compound, symmetry, case, method, remark, result
non-crystalline In-Ga oxide of metal composition In:Ga = 1:2, -, "Ga atom (bonded to 5 O at 1.82 to 2.12 Å), pristine structure from quench run 4", LAK on r2SCAN geometries, such values missed their lab check; a learned potential made the glass, quadrupole interaction constant C_Q of the ⁷¹Ga nucleus 15.3 MHz
ferroelectric LiNbO₃, R3c, La replacing Li, hybrid DFT (HSE06), less sure for a partly filled d or f shell; the host's gap is unsure, double donor level (2+/+) below E_c 0.78 eV
clean Cu(111), -, "surface Cu atom (bonded to 9 Cu, and to N of the adsorbate; 0.3 Å above the adsorbate-free surface's top heavy atom; one of 2 alike) beside intact adsorbed Ti(NMe2)4, surface coverage 0.67 nm⁻²", r2SCAN on r2SCAN+rVV10 geometries, -, "Bader effective charge of copper in the ground state 0.11 e; Bader atomic charge q(Cu) in the core-hole final state, hole charge counted 0.61 e"
SiF* → F* + Si* on Pt(111), -, -, harmonic transition-state theory on rev-vdW-DF2, this method missed its lab check on barriers; the saddle has no imaginary mode on a rigid slab, "log10 of the rate constant of the forward reaction in s⁻¹ at 200 °C -12.5; log10 of the rate constant of the forward reaction in s⁻¹ at 300 °C -7.9; log10 of the rate constant of the forward reaction in s⁻¹ at 400 °C -4.8; log10(k_rev/s⁻¹) at 300 °C, per site at unit coverages 13.0"
amorphous In-Ga oxide (In:Ga = 1:1), -, "O atom (neighbours Ga at 1.92 Å (which has 5 O), In at 2.11 Å (5 O), In at 2.23 Å (6 O), In at 2.40 Å (4 O); 2.73 Å from the defect) at an O vacancy (charge 0; the missing O was bonded to 2 In and 1 Ga; nearest metals Ga at 1.6 Å, In at 2.0 Å, In at 2.3 Å, In at 3.6 Å and In at 3.7 Å)", r2SCAN with a full core hole, such values missed their lab check; a learned potential made the glass, shift in the O K-edge absorption threshold with respect to the same atom without the defect -0.59 eV; O K-edge absorption centroid shift relative to the same atom without the defect -0.02 eV
non-crystalline In-Zn oxide of metal composition In:Zn = 1:3, -, "O atom (bonded to 1 In and 3 Zn; 3.28 Å from the defect) (the lower in coupling of 2 such) at an O vacancy with one H 3.7 Å away (charge -1; as H on metal; the missing O was bonded to 4 Zn; the metals nearest to the vacant site are Zn at 1.3 Å, Zn at 1.7 Å, Zn at 1.7 Å, Zn at 2.8 Å and In at 3.3 Å)", LAK on r2SCAN geometries, "such values missed their lab check; a learned potential made the glass; it may ionize in a larger cell; metals trap two of the electrons, and in HSE06 such forms are almost never as stable as charge +1; includes a lasting rearrangement of the glass", ¹⁷O quadrupolar coupling constant C_Q -2.69 MHz
NbC, Fm3̄m, "solute Pt atoms, chemical-potential range limited by precipitation of the pure elements or by vacancies forming spontaneously, without other compounds as competing phases", DFT (r2SCAN), not checked against measurements; this route is in doubt, "Q_int (equilibrium, Nb-rich, from the most stable site) 7.00 eV; Q_int (equilibrium, C-rich, from the most stable site) 6.94 eV"
hydroxylated hexagonal La₂O₃(0001) (10.0 OH/nm²), -, "O atom (bonded to H and C, and to La of the surface; donating an H bond to O) of intact adsorbed hexafluoroacetylacetone (enol), surface coverage 0.83 nm⁻²", r2SCAN on r2SCAN+rVV10 geometries, "one of several forms of this termination; the surface is metastable, as it has a lower form; a bond of the surface opens; a little less sure, as it converged slowly", "Bader atomic charge q(O) in the core-hole final state, hole charge counted -0.75 e; increase in the adsorbate's Bader electron population with the core hole (an overestimate of the charge transfer) 0.21"
"thermal ALD of MoSi2 on Si-terminated hexagonal MoSi2(10-11) from MoH2Cp2, then SiH4", -, "doses: 10 Pa for 2 s then 100 Pa for 10 s, with 5 s purges", a mean-field microkinetic model on optB88-vdW//rev-vdW-DF2 (worse than guessing on published processes), "this model missed its lab check; growth from the precursor alone may be false; the model has no sink for the precursor's carbon, so any that stays limits growth; saturation is unsure, as dense layers rebuild the surface; no growth of MoSi2, with solid SiC favoured; that may be false, as this functional puts deposition too far uphill", net growth per cycle (GPC) of Mo at 200 °C 0.00 atoms/nm²; net growth per cycle (GPC) of Si at 200 °C 0.00 atoms/nm²; net growth per cycle (GPC) of Mo at 300 °C 0.0065 atoms/nm²; net growth per cycle (GPC) of Si at 300 °C 0.013 atoms/nm²; net growth per cycle (GPC) of Mo at 400 °C 0.00 atoms/nm²; net growth per cycle (GPC) of Si at 400 °C 0.00 atoms/nm²
ordered In₀.₂₅Al₀.₇₅P, P4̄3m, "Se replacing P, alloy with ordered site occupancies", r2SCAN with HSE06 band edges, a further charge may be stable; this method missed its lab check, q_max (stable charge states) 1 e; lowest thermodynamically stable charge state 0.00 e
cubic CdTe, -, "vacancy on the Cd sublattice, charge -2, atom: Te with 3 Cd at 2.78 Å, 2.6 Å from the defect", DFT (r2SCAN), -, ground-state partial charge on tellurium from Bader analysis -0.52 e; Δq_Bader(Te) relative to the pristine bulk 0.08 e
Sc adatom on free-standing monolayer 2H-MoTe₂, -, -, hybrid DFT (HSE06), "the same atoms are lower as another defect; the spin is unsure; may be a broken-symmetry spin state; such sites, shapes and spins missed their lab check", total magnetic moment (spin only) in charge state 0 1 Bohr magnetons; total magnetic moment (spin only) in charge state -1 2 Bohr magnetons
the reaction SiF3CH3* → CH3* + SiF3* on Si-terminated Mo5Si3(110), -, -, r2SCAN+rVV10//rev-vdW-DF2, the same calculation in rev-vdW-DF2 missed its lab check, energy barrier for the surface reaction from the adsorbed initial state 1.75 eV; energy of the activated complex relative to the reactant in the gas phase 1.40 eV
a-In–Ga–Zn–O with cation ratio In:Ga:Zn = 1:2:1, -, "O atom (bonded to 3 Ga and 1 Zn at 1.85 to 2.36 Å), pristine structure from quench run 7", LAK on r2SCAN geometries, such values missed their lab check; a learned potential made the glass, ¹⁷O quadrupolar coupling constant C_Q 2.57 MHz
reduced-density amorphous InGaZnO₄ (ρ = 4.75 g cm⁻³), -, "O atom (neighbours Ga at 1.87 Å (which has 4 O), Ga at 1.88 Å (4 O), Zn at 1.91 Å (4 O)), defect-free quenched configuration #5, spectral broadening 1 eV, measured ZnO peak used as the energy calibration standard", LAK with a full core hole on r2SCAN geometries, not checked against measurements; a learned potential made the glass, "σ_peak (O K-edge absorption, 1st of 2 peaks) 1.30 Mb; O K-edge XANES peak height (absolute cross section, 2nd of 2 peaks) 0.87 Mb"
otherwise H-covered 4H-SiC(0001) with bilayer steps, -, "reaction H(g) + SiH2Cl* → SiH2* + HCl(g) (abstraction by a radical) at a surface C atom at a step's edge, a neighbouring C bears H, 2.62 nm² cell", r2SCAN+rVV10, -, transition-state interatomic distance of the H–Cl bond made in the reaction 1.56 angstrom; transition-state interatomic distance of the Si–Cl bond broken in the reaction 2.31 angstrom; lower bound on the imaginary vibrational wavenumber of the transition state 469 cm-1